First-principles data

cubic spinel In5AgS8 in F-43m
functional: HSE06+SOC
undoped Seebeck coefficient (600 K): -604 μV/K
undoped Seebeck coefficient (900 K): -396 μV/K